Simulation summary

| compound | space group | system | method | remark | result |
|---|---|---|---|---|---|
| 4H-SiC | - | B–Be complex (B_{Si}–Be_{Si}), 4H polytype, charge 0, spin 1/2, on the hexagonal site of Si and the hexagonal site of Si, about C1 symmetry, nucleus: C with 4 Si at 1.89 to 1.93 Å, 3.06 Å from the atom with the most spin | PBEsol on HSE06 geometries | the cell is far too small for this state | isotropic ¹³C hyperfine coupling a 2.02 MHz; axial ¹³C hyperfine coupling b (A∥ = a + 2b) 2.63 MHz; net spin on the atom (in its Voronoi cell) 0.024 electrons |
| cubic diamond (C) | - | Al–vacancy complex (Al_{C}–v_{C}), charge -1, spin 1, about D3d symmetry, nucleus: C with 4 C at 1.51 to 1.55 Å, 1.51 Å from the atom with the most spin, mean of 12 alike | r2SCAN on HSE06 geometries | in a test radical the isotropic part was over 25% off the all-electron value | isotropic ¹³C hyperfine coupling a -2.73 MHz; axial ¹³C hyperfine coupling b (A∥ = a + 2b) 0.91 MHz |
| alpha-Al2O3 | R-3c | C on O's site next to interstitial Cu, charge 0, spin 1/2, about C1 symmetry, nucleus: C with 4 Al at 1.90 to 1.99 Å and 1 Cu at 1.91 Å, part of the defect, 1.91 Å from the atom with the most spin | PBEsol on HSE06 geometries | - | isotropic ¹³C hyperfine coupling a 9.70 MHz; axial ¹³C hyperfine coupling b (A∥ = a + 2b) 31.2 MHz; net spin on the atom (in its Voronoi cell) 0.323 electrons |
| beta-Ga2O3 | C2/m | C on O's site next to Fe on Ga's site, charge +1, spin 2, on the Ga site with 6 O at a mean 2.00 Å and the O site with 3 Ga at a mean 1.87 Å, about Cs symmetry, nucleus: C with 1 O at 1.44 Å, 2 Ga at 1.99 Å and 1 Fe at 2.09 Å, part of the defect, 2.09 Å from the atom with the most spin | r2SCAN on HSE06 geometries | may be spin-contaminated; in a test radical the isotropic part was over 25% off the all-electron value | isotropic ¹³C hyperfine coupling a -19.1 MHz; axial ¹³C hyperfine coupling b (A∥ = a + 2b) -8.32 MHz |